First-principles data

PdRuTi4 [P4/mmm, #123] ((001) in-plane biaxial strain of -3%) was studied in HISS, where its strain energy equals 22.13 meV/atom and its mean in-plane normal stress in the tension-positive convention equals -6.541 GPa.

Within SevenNet-0 (machine-learned potential), Mo6B3C [Amm2, #38] ((001) in-plane biaxial strain of -0.5%) is found to have a strain energy of 0.648 meV/atom and a mean in-plane normal stress in the tension-positive convention of -1.824 GPa.

CoPS [Pmn21, #31] (uniaxial strain ε = +2% along [100]) was studied in revTPSS, where its strain energy equals 3.707 meV/atom and its uniaxial stress (tension positive) equals 4.523 GPa.

Zn4Hg2S5Se [R3m, #160] ((0001) in-plane biaxial strain of +2%) was studied in Stillinger-Weber (force field), where its strain energy equals 7.122 meV/atom and its mean in-plane normal stress in the tension-positive convention equals 2.593 GPa.

Within GFN1-xTB (tight binding), InGa2N3 [Imm2] (-1% biaxial strain in the (100) plane) is found to have a strain energy of 1.582 meV/atom and a mean in-plane normal stress in the tension-positive convention of -1.808 GPa.

Within MACE-MPA-0+D3(BJ) (machine-learned potential), SeS2 [C2, #5] (uniaxial strain ε = +0.5% along [010]) (remark: doubtful: it relaxed to a cell whose proportions differ from the given one's by over 8%) is found to have a strain energy of 0.015 meV/atom and a uniaxial stress (tension positive) of 0.034 GPa.

tiemannite (HgSe) ((111) in-plane biaxial strain of -3%) was studied in PET-OMat-S (machine-learned potential), where its strain energy equals 13.74 meV/atom and its mean in-plane normal stress in the tension-positive convention equals -2.345 GPa.

Ba3V2O8 [R-3m] (-1.5% biaxial strain in the (0001) plane, other dimensions held) was studied in BLYP, where its strain energy equals 3.988 meV/atom and its mean in-plane normal stress in the tension-positive convention equals -2.203 GPa.